DFT results

When the H(i)–N(O) complex in B1 magnesium oxide (charge +1, spin 1/2, about Cs symmetry, nucleus: Mg with 1 H at 1.94 Å, 5 O at 1.96 to 2.14 Å and 1 N at 2.29 Å, 2.29 Å from the atom with the most spin, mean of 2 alike) is calculated with DD-PBE0 on HSE06 geometries (remark: the isotropic part lacks core polarization), the A_iso(²⁵Mg) is 2.41 MHz and the anisotropic ²⁵Mg hyperfine coupling constant b (A∥ = a + 2b) is -0.68 MHz.